| Formula | System | Theory | Remark | ⁶⁷Zn quadrupolar coupling constant C_Q [MHz] |
|---|---|---|---|---|
| amorphous InGaZnO4 quenched at 270 K/ps | Zn atom (bonded to 4 O at 1.91 to 2.07 Å), defect-free, quenched sample 6 | r2SCAN with semicore states | such values missed their lab check; a learned potential made the glass | -15.7 |